DFT results

We ran ωB97M-V//ωB97X-D3(BJ) on the polar dissociation of an isolated AlCl2(OH2) molecule to AlCl2⁻ and H2O⁺ by electron impact (remark: not checked against measurements) and found that its thermochemical threshold energy at 0 K is 10.85 eV.
We ran r2SCAN+rVV10 on charge-compensated Al-doped tetragonal ZrO2 (P42/nmc) with Al on 6.25% of cation sites and vacancies on 1.56% of O sites (clamped to the polar phase's (001) plane at 0% biaxial strain, in its own lowest orientation, one quasi-random Zr30Al2O63 cell) and found that its mean Bader charge of Al is 2.59 e, its mean Bader charge of Zr is 2.69 e and its mean Bader charge of O is -1.36 e.
When the reaction O-H* + TiI4 → O-TiI3* + HI on methylated amorphous SiO2 with 2.8 × 10¹⁴ Si-CH3/cm² and 1.4 × 10¹⁴ OH/cm² (SiOCH model) (1.45 nm² cell) is calculated with ωB97M-V//r2SCAN+rVV10 (remark: r2SCAN+rVV10 missed its lab check on barriers; one patch of a glass that a learned potential made; the slab may have a lower form), the activation barrier (from the adsorbed state) is 0.60 eV and the transition-state energy (relative to the separated reactants) is -0.08 eV.
We ran r2SCAN+rVV10 on the reaction [I]* + HfCp(NMe2)3 → NMe2* + [I]Hf(C5H5)(NMe2)2 (HfCp(NMe2)3 = (cyclopentadienyl)tris(dimethylamido)hafnium) at a full inhibitor layer of iodoethane (bound by EtI → C2H5* + I*; 1.7 per nm²) on a-HfO2 (6.7 OH/nm²) (1.19 nm² cell) (remark: not checked against measurements; one patch of a glass that a learned potential made) and found that its reaction energy (from the separated reactants to the adsorbed products) is -0.99 eV.
When the gas-phase reaction SiEt3 → SiEt2 + Et is calculated with ωB97M(2)//PBE0-D3(BJ), the bond dissociation enthalpy at 298 K is 246.9 kJ/mol.
When P on O's site in InGaZnO4 in P2/m (with its cations ordered, on the O site with 3 In + 1 Zn neighbours at a mean 2.12 Å, net spin 0 μB at charge +7 and 1 μB at charge +6, in a metastable form at charge +7) is calculated with DD-r2SCAN (remark: it has rearranged away from the named sites; one charge is never the lowest (negative U); an unsure charge correction; one vibration describes it poorly; such values missed their lab check), the Huang Rhys factor (charge +7, from the geometry of charge +6) is 120, the effective phonon energy (charge +7, along the +7/+6 configuration coordinate) is 11 meV and the effective phonon energy (charge +6, along the +7/+6 configuration coordinate) is 15 meV.
We ran r2SCAN ΔSCF on r2SCAN+rVV10 geometries on a C atom (bonded to 3 H and N; one of 2 alike) of intact adsorbed SiMe3(NMe2) on a-Al2O3 with F coverage of 7.2 nm⁻² (coverage 0.90 per nm²) (remark: its lab check passed, but had no case like this; one small patch, and a learned potential made the glass; the surface is metastable, as it has a lower form; a bond of the surface opens) and found that its core-level C 1s binding energy (from the vacuum level of the adsorbate-free surface, calibrated to one measured line) is 292.08 eV.
We ran r2SCAN+rVV10 + harmonic transition-state theory on rescaled r2SCAN geometries and vibrations on interstitial F (F_i) diffusion in trimolybdenum silicide in Pm-3n, #223 (under 1 bar of F2, as if the solution stayed dilute and no compound formed) (remark: not checked against measurements) and found that its log10 of the permeability in atoms/(m s) (100 °C) is -13.4, its log10 of the permeability in atoms/(m s) (400 °C) is 0.6 and its log10 of the permeability in atoms/(m s) (800 °C) is 7.2.
We ran B2GP-PLYP-D3(BJ)//ωB97X-D3(BJ) on the gas-phase dissociation NHEt → MeCH=NH + H (parent molecule: ethylaminyl radical) (remark: not checked against measurements) and found that its bond dissociation energy at 0 K is 1.08 eV.
We ran ωB97M-V//ωB97X-D3(BJ) on gaseous Be(OH) (name: hydroxoberyllium) and found that its Be 2s share of the extra electron's orbital in the relaxed anion is 76 %, its share of the extra electron's orbital in the relaxed anion that lies outside the free atoms' occupied shells is 18 % and its root-mean-square radius of the extra electron's orbital in the relaxed anion is 2.2 Å.
We ran DFT (r2SCAN) on an O atom (bonded to 2 Ga and 1 Zn; 3.22 Å from the defect) at interstitial H (charge +1; as a hydroxyl; nearest metals Zn at 2.3 Å, Zn at 2.4 Å, Zn at 2.5 Å, Zn at 2.8 Å and Zn at 3.2 Å) in a-Ga-Zn-O (cation ratio Ga:Zn = 1:1) (remark: not checked against measurements; a learned potential made the glass; without the cell's charged background, about 0.2 eV higher per unit of positive charge; with the core hole its sign may differ) and found that its initial-state O 1s binding-energy shift (relative to its element's mean in the defect-free film) is 0.24 eV and its initial-state O 1s binding-energy shift (relative to the same atom without the defect) is 0.06 eV.
We ran r2SCAN-D4//ωB97X-D3(BJ) on the gas-phase electron-impact dissociative ionization e + ZrI4 → ZrI3⁺ + I + 2e (remark: not checked against measurements; includes a large, rough spin-orbit shift) and found that its thermochemical threshold energy at 0 K is 10.75 eV.
When the gas-phase dissociative electron attachment e⁻ + butyrolactone → C4H5O2 (SMILES O=C1[CH]CCO1) + H⁻ (parent molecule: γ-butyrolactone) is calculated with PBE0-D3(BJ)//ωB97X-D3(BJ) (remark: not checked against measurements), the thermochemical threshold energy at 0 K is 3.26 eV.
When the Si_N–v_N pair in beta-trisilicon tetranitride (in its lowest form at each charge) is calculated with hybrid DFT (HSE06) (remark: the supercell may bias an open shell's anisotropy; its two charges lie on unlike sites or axes; not checked against measurements), the transition level above the valence band top at a hydrostatic volume change of -1.5% (+1/0) is 1.884 eV, the transition level above the valence band top at a hydrostatic volume change of +1.5% (+1/0) is 1.820 eV, the transition level above the valence band top at -2% biaxial strain in the (001) plane (+1/0) is 1.554 eV, the transition level above the valence band top at +2% biaxial strain in the (001) plane (+1/0) is 2.158 eV, the transition level above the valence band top at -1% strain under uniaxial stress along [100] in the most favourable orientation (+1/0) is 1.672 eV and the transition level above the valence band top at +1% strain under uniaxial stress along [100] in the most favourable orientation (+1/0) is 1.669 eV.
We ran ωB97M-V//ωB97X-D3(BJ) on gaseous BiPh3 (name: triphenylbismuth) (remark: not checked against measurements) and found that its vertical ionization energy is 8.12 eV and its adiabatic ionization energy is 7.65 eV.
We ran r2SCAN+rVV10 on the reaction Ge-H* + BCl3 → Ge-Cl* + BHCl2 on (2×1)-reconstructed Si0.5Ge0.5(100) with each dimer atom capped by one H (1.22 nm² cell) (remark: one random arrangement of the alloy) and found that its Ge-Cl distance at the transition state (a bond that the reaction forms) is 2.75 Å, its B-H distance at the transition state (a bond that the reaction forms) is 1.25 Å, its Ge-H distance at the transition state (a bond that the reaction breaks) is 1.92 Å, its B-Cl distance at the transition state (a bond that the reaction breaks) is 1.90 Å, its lower bound on the transition state's imaginary frequency is 148 cm-1 and its zero-point correction to the transition-state energy (relative to the separated reactants) is 0.04 eV.
We ran optB88-vdW//rev-vdW-DF2 on SiIN(CH3)2* dissociation to N(CH3)2* and SiI* on the Si termination of ZrSi2(021) (c < a < b setting) (remark: the same calculation in rev-vdW-DF2 missed its lab check) and found that its activation barrier from the adsorbed reactant is 0.43 eV.
When gaseous CoCp(CO)(NCMe) (NCMe: acetonitrile) is calculated with r2SCAN-D4//PBE0-D3(BJ) (remark: a ground state's spin is unsure), the energy of the triplet relative to the singlet is 46.5 kJ/mol.
We ran DFT (r2SCAN) on Fe_i in elemental silicon (neutral, 2 unpaired electrons) and found that its distance from Fe to Si (the 4 nearest Si) is 2.39 Å, its stretching force constant between Fe and Si (the 4 nearest Si) is 3.2 eV/Å², its distance from Fe to Si (the 5th to 10th nearest Si) is 2.73 Å and its stretching force constant between Fe and Si (the 5th to 10th nearest Si) is 0.9 eV/Å².
When an O vacancy holding one H (charge 0; as H on metal; the missing O was bonded to 3 Ga; nearest metals Ga at 1.2 Å, Ga at 1.8 Å, Ga at 2.5 Å, Ga at 3.1 Å and Ga at 3.2 Å) in amorphous Ga2O3 is calculated with hybrid DFT (HSE06) (remark: not checked against measurements; a learned potential made the glass), the energy relative to the mean of the two neighbouring charge states (positive if this form is never stable) is 0.51 eV.
When off-center H on Ru's site in Ru in P63/mmc is calculated with r2SCAN + defect scattering theory, the residual resistivity in the dilute limit (averaged over directions) is 7.07 μΩ cm per at.%, the residual resistivity in the dilute limit (along a) is 7.51 μΩ cm per at.% and the residual resistivity in the dilute limit (along c) is 6.19 μΩ cm per at.%.
We ran DFT (r2SCAN) on an O atom (bonded to 1 In and 4 Zn at 1.97 to 2.29 Å) in a-In-Zn-O (cation ratio In:Zn = 1:5) (defect-free, quenched sample 2) (remark: such values missed their lab check; a learned potential made the glass) and found that its quadrupole coupling C_Q of ¹⁷O is -1.68 MHz and its field-gradient asymmetry η is 0.85.
When the gas-phase reaction HfBr4 + H2O → HfBr3(OH) + HBr is calculated with CCSD(T)//PBE0-D3(BJ) (remark: not checked against measurements), the reaction enthalpy at 298 K is 7.2 kJ/mol.
We ran binary-encounter-Bethe (BEB) theory on Hartree-Fock orbitals with an ωB97M-V threshold on gaseous TeCl(NHMe) (name: chloro(methylamido)tellurium) (remark: not checked against measurements) and found that its total electron-impact ionization cross section at 70 eV is 13.0 Å², its total electron-impact ionization cross section at 100 eV is 12.4 Å², its total electron-impact ionization cross section at 200 eV is 9.48 Å², its total electron-impact ionization cross section at 500 eV is 5.41 Å² and its total electron-impact ionization cross section at 1000 eV is 3.24 Å².
When the reaction Hf(NMe2)4 → Hf(NMe2)3* + NMe2* (Hf(NMe2)4 = tetrakis(dimethylamido)hafnium) at a full inhibitor layer of HCOOH (bound by HCOOH → CHO2* + ½ H2; 6.7 per nm²) on clean Cu(111) (1.48 nm² cell, gas at 10 Pa) is calculated with transition-state theory on optB88-vdW//r2SCAN+rVV10 (remark: not checked against measurements; a lower path may exist; the inhibitors move aside, over an unknown barrier; with estimated vibrations), the log10 of the rate constant of the reaction from the adsorbed state in s⁻¹ (250 °C) is 5.7.
We ran ωB97M-V//ωB97X-D3(BJ) on gaseous AlMe2(CH2tBu) (name: dimethyl(neopentyl)aluminium) and found that its vertical ionization energy is 9.13 eV and its adiabatic ionization energy is 8.18 eV.
We ran ωB97M-V with measured sublimation enthalpies on the reaction RhH(CO)4(g) + 2 H2O2(g) → Rh(s) + 4 CO2(g) + 5/2 H2(g) (remark: this method missed its lab check) and found that its reaction enthalpy at 298 K is -8.18 eV.
When Ga at the coincidence interface of Cu(111) with Ru(0001) (one solute atom per 0.72 nm², matched at 13:12 surface cells, rotated by 16.1°, Ru strained by -2.7% and -2.7%) is calculated with RPBE (remark: the same calculation in r2SCAN missed its lab check; an idealized interface, with no sites tried inside the Ru; the conductor would break within itself first), the Rice-Wang change in the work of separation per solute atom (negative if embrittling) (solute on the Cu fracture surface) is -0.06 eV.
We ran RPBE at r2SCAN's lattice on N on O's site next to Si on In's site in bixbyite In2O3 in Ia-3 (charge +3, C1 symmetry) and found that its bond length N-O (at the defect) is 1.369 Å and its mean distance from Si to 2 O neighbours (for the defect's Si) is 1.746 Å.
When the reaction CH3CH(CH3)CH(CH3)CH3* → CH3CH(CH3)C(CH3)CH3* + H* on Al-terminated RuAl(100) is calculated with rev-vdW-DF2 (remark: this method missed its lab check), the activation barrier from the adsorbed reactant is 1.71 eV and the energy of the transition state relative to the gas-phase reactant is 1.20 eV.
When the gas-phase ion-pair dissociation e⁻ + TaH2F3 → TaH2F2⁺ + F⁻ + e⁻ is calculated with PBE0-D3(BJ)//ωB97X-D3(BJ) (remark: not checked against measurements), the thermochemical threshold energy at 0 K is 10.51 eV.
We ran RPBE//rev-vdW-DF2 on the loss of one H atom from adsorbed CHNCC to the Al/Co-terminated CoAl(110) surface, leaving CCNC* and H* (remark: the program warned about an electronic state) and found that its activation barrier from the adsorbed reactant is 0.52 eV.